DFT results

Within BEEF-vdW, Sc4La4Ge4CN [Cmmm] (remark: doubtful: it includes the strain energy of another functional's geometry) is found to have a La2Sc2Ge2N–La2Sc2Ge2C mixing energy (I4/mmm endmembers as reference) of -3.326 meV/atom.